DFT results

Q: What does DFT (r2SCAN) give for R3m InGaZnO4 with W substituted for 4% of the Zn atoms (4.9×10²⁰ cm⁻³) (separate Ga and Zn layers, neutral dopants (periodic supercell), pristine r2SCAN lattice, site symmetry 3m, spin-orbit coupling excluded) (remark: the same calculation in HSE06 missed its lab check)?
A: The Fermi energy referenced to the VBM is 2.859 eV, the optical band gap widening is 1.116 eV, the optical (conductivity) effective mass of electrons is 0.412 m0 and the unscreened plasma energy ħω_p is 1.81 eV.